amorphous SiO2 surface model (OH coverage = 4.1 nm⁻²), band of the skeletal bend at CH bonded to two C and Hf (mixed with the bend of CH bonded to two C and Hf; skeletal bend at Hf bonded to five C, N and two O; 2 modes per cell) at the reacting site after the step O-H* + O-Hf(C5H5)(NMe2)2* → (O)2Hf(C5H5)(NMe2)* + HNMe2 (earlier: HfCp(NMe2)3 binds at O-H and loses NMe2 as HNMe2), simulation cell of 1.5 nm² | PBEsol (remark: not checked against measurements; one small patch, and a learned potential made the glass; the product may have lower forms) | infrared intensity (per cell, field normal to the surface) 2.5 km/mol
Si(001)-2×1 surface without adsorbates, band of the symmetric Si-H stretch of SiH3 bonded to Si (one mode per cell) at the reacting site after the step SiH4(g) → SiH3* + H* (at the two atoms of one dimer (bare Si and bare Si)), simulation cell of 2.4 nm² | PBEsol (remark: not checked against measurements; the product may have lower forms) | infrared intensity (per cell, field normal to the surface) 12 km/mol
amorphous HfO2 surface model (OH coverage = 6.7 nm⁻²), band of the bend of OH bonded to two Hf (the 2nd highest in wavenumber of 5 such; 2 modes per cell), simulation cell of 1.2 nm² | rev-vdW-DF2 (remark: not checked against measurements; one small patch, and a learned potential made the glass) | infrared intensity (per cell, field normal to the surface) 13 km/mol
hydroxylated α-Al2O3(0001) slab bearing 15.3 bridging OH per square nanometer of surface, band of the O-H stretch of weakly hydrogen-bonded OH bonded to two Al (2 modes per cell) at the reacting site after the step O-H* + SiCl4 → O-SiCl3* + HCl, simulation cell of 1.4 nm² | rev-vdW-DF2 (remark: not checked against measurements; the product may have lower forms) | infrared intensity (per cell, field normal to the surface) 160 km/mol
β-Si3N4(0001) with 6.0 NH2 and 6.0 NH per nm², band of the skeletal bend at C bonded to Mo and O (mixed with the skeletal bend at Mo bonded to five C and N; the lower in wavenumber of 2 such; one mode per cell) at the reacting site after the step Mo(CO)6 → Mo(CO)5* + CO, 1.5 nm² cell | PBEsol (remark: not checked against measurements; the product may have lower forms) | infrared intensity (per cell, field normal to the surface) 0.3 km/mol
hydroxylated wurtzite ZnO(0001), with 5.6 bridging OH per nm², band of the Si-O stretch of O bonded to Si and two Zn (one mode per cell) at the reacting site after the step O-H* + SiMe3(NMe2) → O-SiMe3* + HNMe2, 1.1 nm² cell | r²SCAN+rVV10 (remark: not checked against measurements; the slab has an unscreened polarization field; the product may have lower forms) | infrared intensity (per cell, field normal to the surface) 160 km/mol
saturated AlN(10-10) with one Al–NH2 bond per topmost Al and one N–H bond per topmost N, band of the rock of CH3 bonded to Si (mixed with the rock of NH2 bonded to Al; the 2nd highest in wavenumber of 3 such; 2 modes per cell) at the reacting site after the step N-H* + SiMe3(NMe2) → N-SiMe3* + HNMe2, simulation cell of 0.9 nm² | rev-vdW-DF2 (remark: not checked against measurements; the product may have lower forms) | infrared intensity (per cell, field normal to the surface) 3.9 km/mol